{"formula": "CsRbS2", "sg": "Imm2", "case": "neutral Cs vacancy, 32-atom cell, from the pure elements", "xc": "DFT-LDA", "remark": "doubtful: it includes the strain energy of another functional's geometry", "formation energy [eV]": 3.0}
{"formula": "NiAgIn4", "sg": "P4/mmm", "case": "neutral Ag vacancy, 24-atom cell, from the pure elements", "xc": "PET-OMat-S (machine-learned potential)", "formation energy [eV]": 0.6}
{"formula": "monoclinic CuGaMg4", "sg": "C2/c", "case": "neutral Ga_Mg (12-fold site), pure-element reservoirs, 24-atom supercell", "xc": "r2SCAN+SOC", "remark": "doubtful: it includes the strain energy of another functional's geometry", "formation energy [eV]": -0.1}
{"formula": "trigonal Al6AsIn2Sb7", "sg": "P3m1", "case": "neutral Va_Sb (site 5 of 7), pure-element reservoirs, 48-atom supercell", "xc": "HSE", "remark": "doubtful: it includes the strain energy of another functional's geometry", "formation energy [eV]": 4.2}
{"formula": "tetragonal AgZn2Zr3", "sg": "P4/mmm", "case": "neutral Ag_Zr (13-fold site), pure-element reservoirs, 24-atom supercell", "xc": "HSE", "remark": "doubtful: it includes the strain energy of another functional's geometry", "formation energy [eV]": 0.5}
{"formula": "trigonal Hf3N2Sc", "sg": "P-3m1", "case": "neutral N_i, pure-element reservoirs, 36-atom supercell", "xc": "MACE-MPA-0 (machine-learned potential)", "formation energy [eV]": -3.3}
{"formula": "cubic Na10Sn12Sr", "sg": "I-43m", "case": "neutral Va_Na (16-fold site), pure-element reservoirs, 46-atom supercell", "xc": "MACE-MPA-0 (machine-learned potential)", "formation energy [eV]": 1.1}
{"formula": "Sn3SiGe4", "sg": "Cm", "case": "neutral Sn vacancy (site 1 of 6), 48-atom cell, from the pure elements", "xc": "GGA-PBEsol", "remark": "doubtful: a label or description may not fit the structure that was computed", "formation energy [eV]": 1.6}
{"formula": "triclinic Bi4Pb7Se13", "sg": "P-1", "case": "neutral Va_Se (site 7 of 7), pure-element reservoirs, 48-atom supercell", "xc": "HSE", "remark": "doubtful: it includes the strain energy of another functional's geometry", "formation energy [eV]": 1.8}
{"formula": "hexagonal N3Y4Zn", "sg": "P63/mmc", "case": "neutral Va_N (site 1 of 2), pure-element reservoirs, 48-atom supercell", "xc": "HSE", "remark": "doubtful: it includes the strain energy of another functional's geometry", "formation energy [eV]": 3.9}
{"formula": "monoclinic Hf3S2Se2Te2", "sg": "C2", "case": "neutral Va_Hf (site 1 of 3), pure-element reservoirs, 27-atom supercell", "xc": "MACE-MPA-0+D3(BJ) (machine-learned potential)", "remark": "doubtful: the cell, or its vacuum, may be too small for this result", "formation energy [eV]": 5.3}
{"formula": "rhombohedral Ag2Br6NaSb", "sg": "R3", "case": "neutral Va_Ag (site 1 of 2), pure-element reservoirs, 30-atom supercell", "xc": "r²SCAN", "formation energy [eV]": 1.1}